Calculated properties

Task: estimate the DFT-PBEsol result for AgK2Cs3Sb2 (space group R-3m, No. 166) (remark: without LO-TO splitting).
Answer: top zone-centre optical mode 183 cm⁻¹

Task: estimate the DFT-r2SCAN result for Hg5Sn3Se8 (space group R-3m) (remark: without LO-TO splitting).
Answer: top zone-centre optical mode 150 cm⁻¹